We ran r2SCAN on LaNb2Al4 in #139 (remark: without LO-TO splitting) and found that its top zone-centre optical mode is 339 cm⁻¹.